Computed values

InGaZnO4 in P2/m, Ga-on-Zn antisite defect paired with a vacant In site, Ga and Zn ordered in rows, charge -1, spin 1/2, on the In site with 6 O at a mean 2.19 Å, about Cs symmetry, nucleus: Ga with 4 O at 1.81 to 1.90 Å, part of the defect, 5.72 Å from the atom with the most spin by DFT-HSE06 → quadrupole coupling eQVzz/h of ⁶⁹Ga -12.8 MHz, field-gradient asymmetry η 0.45, net spin on the atom (in its Voronoi cell) 0.000 electrons
SiO2(101) (α-cristobalite, 4.9 single silanols/nm²), band of the Si-O stretch of OH bonded to Hf and Si (mixed with the motion of the slab's own bonds; one mode per cell) at the reacting site after the step O-HfCl3* + N2H4 → O-HfCl2(NHNH2)* + HCl (earlier: HfCl4 binds at O-H and loses Cl as HCl), 1.6 nm² cell by rev-vdW-DF2 (remark: such values missed their lab check in r2SCAN+rVV10; the product may have lower forms) → harmonic wavenumber 812 cm-1